First-principles data

AlGa4InP6 in R3, rhombohedral
functional: DFT (LDA)
hole conductivity effective mass (directional harmonic mean): 0.262 m0